{"formula": "OH-terminated α-cristobalite SiO₂(101), 4.9 single SiOH/nm²", "case": "reaction O-WCl4* + N2H4 → O-WCl3(NHNH2)* + HCl (co-reactant's ligand exchange; following O-H* + WCl5 → O-WCl4* + HCl; the grafted W is bonded to one O and one OH of the surface), 1.63 nm² surface cell", "xc": "transition-state theory on RPBE//r2SCAN+rVV10", "remark": "r2SCAN+rVV10 missed its lab check on barriers; the saddle may be that of another motion", "log10 of the rate constant of crossing the barrier in s⁻¹ (from the adsorbed state, 100 °C)": -3.1, "log10 of the rate constant of crossing the barrier in s⁻¹ (from the adsorbed state, 200 °C)": 0.3, "log10 of the rate constant of crossing the barrier in s⁻¹ (from the adsorbed state, 300 °C)": 2.5, "log10 of the rate constant of crossing the barrier in s⁻¹ (from the adsorbed state, 400 °C)": 4.1}
{"formula": "clean Si(001)-2×1", "case": "reaction SiH2Cl2(g) → SiHCl2* + H* (dissociative adsorption) at neighbouring atoms of two dimers in one row (bare Si and bare Si), 2.36 nm² cell", "xc": "transition-state theory on HSE06-D3(BJ)//r2SCAN+rVV10", "remark": "r2SCAN+rVV10 missed its lab check on barriers; the path was followed in a higher electronic state", "log10 of the rate constant of crossing the barrier in s⁻¹ (from the adsorbed state, 800 °C)": 9.8, "log10 of the rate constant of crossing the barrier in s⁻¹ (from the adsorbed state, 1000 °C)": 10.1}
{"formula": "hydroxylated α-Al2O3(0001), with 15.3 bridging OH per nm²", "case": "reaction O-Ta(NtBu)(NEt2)2* + H2O → O-Ta(NtBu)(NEt2)(OH)* + HNEt2 (co-reactant's ligand exchange; following O-H* + Ta(NtBu)(NEt2)3 → O-Ta(NtBu)(NEt2)2* + HNEt2; the grafted Ta is bonded to one O and two OH of the surface), 1.37 nm² cell", "xc": "transition-state theory on HSE06-D3(BJ)//r2SCAN+rVV10", "remark": "r2SCAN+rVV10 missed its lab check on barriers; a higher saddle may lie on the way; a lower path may exist", "log10 of the rate constant of crossing the barrier in s⁻¹ (from the adsorbed state, 300 °C)": 0.6, "log10 of the rate constant of crossing the barrier in s⁻¹ (from the adsorbed state, 400 °C)": 2.3}